{"compound": "Ga₂CuPd₂Mg", "space_group": "P3̄m1, trigonal", "method": "DFT (r2SCAN)", "main component Vzz of the EFG tensor at Ga [×10²¹ V/m²]": 1.05, "asymmetry parameter of the electric field gradient at Ga": 0.00, "Ga quadrupolar coupling magnitude [MHz]": 4.36, "highest Ga NQR frequency [MHz]": 2.18}
{"compound": "Zr2Ni9Al", "space_group": "P4/mmm", "method": "DFT (r2SCAN)", "Al quadrupolar coupling magnitude [MHz]": 0.929, "highest Al NQR frequency [MHz]": 0.279}
{"compound": "GaHfRu₂", "space_group": "P4/mmm, tetragonal", "method": "DFT (r2SCAN)", "ε′(633 nm)": 12, "Im(ε) at 633 nm": 12}
{"compound": "MoAgF₆", "space_group": "P1̄, triclinic", "method": "r2SCAN+U", "shear modulus [GPa]": 4.7, "elastic modulus (E) [GPa]": 12.6, "Poisson's ratio (μ)": 0.35, "crystal density [g/cm^3]": 4.26, "bulk modulus [GPa]": 13.4, "A^U": 7.0}
{"compound": "Al₃La₅Ca", "space_group": "P6₃/mcm, hexagonal", "method": "DFT (r2SCAN)", "NN La–Al separation [Å]": 3.15, "shortest Ca–Ca distance [Å]": 3.51, "shortest La–La distance [Å]": 3.51}
{"compound": "Pr5C2Br8", "space_group": "P-1", "method": "hybrid DFT (HSE06)", "remark": "4f levels left out", "computed smallest direct gap [eV]": 0.89}
{"compound": "Ga₂Ir", "space_group": "Pnma, orthorhombic", "method": "DFT (r2SCAN)", "(ρλ)_max (worst transport axis) [×10⁻¹⁶ Ω m²]": 39.1}
{"compound": "PaDy₂K₂S₆", "space_group": "C2/m, monoclinic", "method": "r2SCAN+rVV10", "electron effective mass along an axis tilted 11 degrees from [101̄] [mₑ]": 1.2, "electron effective mass along b [mₑ]": 1.4, "electron effective mass along an axis tilted 4 degrees from [101] [mₑ]": 1.4}
{"compound": "Mn₅TiP₆O₂₄", "space_group": "P1, triclinic", "method": "hybrid DFT (HSE06)", "computed smallest direct gap [eV]": 1.99}
{"compound": "Zn₈Hf₃Sc", "space_group": "P3m1, trigonal", "method": "DFT (r2SCAN)", "Sc 3d orbital occupancy per atom": 2.2, "centroid of the occupied Sc 3d PDOS (EF = 0) [eV]": -1.38, "Hf 5d orbital occupancy per atom": 3.6, "centroid of the occupied Hf 5d PDOS (EF = 0) [eV]": -1.77, "Zn 3d orbital occupancy per atom": 9.9, "centroid of the occupied Zn 3d PDOS (EF = 0) [eV]": -7.42}
{"compound": "Au₅Ba", "space_group": "P6/mmm, hexagonal", "method": "DFT (r2SCAN)", "compression modulus [GPa]": 92}
{"compound": "HfN", "space_group": "P6₃/mmc, hexagonal", "method": "DFT (r2SCAN)", "NN Hf–N separation [Å]": 2.27}